First-principles data

B2 rhodium aluminide, (110) face, 6.4 Å film; DFT (LDA) (remark: doubtful: it includes the strain energy of another functional's geometry); surface formation energy 2.4 J m⁻²
nickel hydride (Fm$\bar{3}$m, no. 225), (001) face, 5.5 Å film; DFT (LDA) (remark: doubtful: it includes the strain energy of another functional's geometry); surface formation energy 1.8 J m⁻²
CdHgSSe (P3m1, no. 156), (11$\bar{2}$0) face, 8.5 Å film; DFT-PBEsol; surface formation energy 0.2 J m⁻²
C40 niobium disilicide (P6$_{4}$22, no. 181), (0001) face, 8.8 Å film; vdW-DF-C09 (remark: doubtful: it includes the strain energy of another functional's geometry); surface formation energy 2.7 J m⁻²
hcp cadmium metal, (0001) face, 7.9 Å film; DFT (LDA); surface formation energy 0.6 J m⁻² [lab value: Cd (phase not stated): mean surface energy 0.675 J/m² (563 to 573 K)]
InAs (Pa-3), (001) surface, 7.4 Å film; PET-OMat-S+D3(BJ) (machine-learned potential) (remark: doubtful: the cells may differ in a second way, such as a distortion that only some of them made, so their differences needn't come from the stated change); surface formation energy 0.5 J m⁻² [lab value: InAs (F-43m): surface energy 0.43 J/m² (single crystal, (110) face, indentation)]
As$_{5}$Ga$_{3}$In$_{2}$ (I$\bar{4}$m2, no. 119), (100) face, 8.2 Å film; PET-MAD-S 1.6 (machine-learned potential); surface formation energy 0.6 J m⁻²
SnSi3CGe3 (Cm), (010) surface, 7.7 Å film; SevenNet-0 (machine-learned potential); surface formation energy 0.7 J m⁻²
NaAlGe (P4/nmm), (100) surface, 4.2 Å film; DFT-PBE; surface formation energy 0.6 J m⁻²
GePt$_{2}$Si (P2$_{1}$/m, no. 11), (010) face, 3.6 Å film; PET-OMAD-S (machine-learned potential); surface formation energy 1.2 J m⁻²
CoGeIrSi (P2$_{1}$, no. 4), (100) face, 9.3 Å film; DFT-r2SCAN (remark: doubtful: it includes the strain energy of another functional's geometry); surface formation energy 1.7 J m⁻²
TiGeO4 (Cmmm), (010) surface, 6.5 Å film; PET-OMAD-S (machine-learned potential); surface formation energy 0.8 J m⁻²